Simulation summary

- BaPbSr2Hf2S8 (space group Amm2, no. 38): HSE06 (remark: doubtful: the cell and its end members may not have kept one structure) alloy formation enthalpy from the Cmmm parent compounds BaSrHfS4 and PbSrHfS4 -3.136 meV per atom